compound	symmetry	method	average energy of a set of vacancies [eV]
Al4Fe3Mn	P4/mmm, No. 123	r²SCAN	1.65
Mn3Nb2Si	P6_3/mmc, No. 194	r²SCAN	2.67
Ge3Ni5	C2/c, No. 15	r²SCAN	0.62
Ni2PtSi4	R-3m, No. 166	r²SCAN	1.50